Q: What does r2SCAN give for K2Lu3O(PO4)3 (P63/m)?
A: The net spin moment is 0.00 μB per atom.

Task: estimate the r²SCAN+rVV10 result for Sr3SnN (Pm-3m) (remark: the magnetic order is undecided).
Answer: net spin moment 0.08 μB per atom

Task: estimate the r2SCAN result for ZrCo2Ge2 (I4/mmm).
Answer: net spin moment 0.00 μB per atom

Task: estimate the r2SCAN result for MgGa2Te4 (I-42m).
Answer: net spin moment 0.00 μB per atom

Q: What does HSE06+D3 give for matlockite-type CaHBr?
A: The net spin moment is 0.00 μB per atom.

Task: estimate the vdW-DF-cx result for Sr2Cu3O5 (Immm).
Answer: net spin moment 0.00 μB per atom

Q: What does r2SCAN give for ScNb5Ga2Si2 (Amm2)?
A: The net spin moment is 0.00 μB per atom.

Q: What does optB88-vdW give for SnAsBr (P-3m1)?
A: The net spin moment is 0.00 μB per atom.

Q: What does r2SCAN give for Au2Zn (I4/mmm)?
A: The net spin moment is 0.00 μB per atom.

Task: estimate the BEEF-vdW result for YSc2OsC4 (Immm).
Answer: net spin moment 0.00 μB per atom

Q: What does PBEsol give for CaLaSi2H2 (Amm2)?
A: The net spin moment is 0.00 μB per atom.

Q: What does r²SCAN+rVV10 give for BaPtBi (P63/mmc) (remark: the magnetic order is undecided)?
A: The net spin moment is 0.09 μB per atom.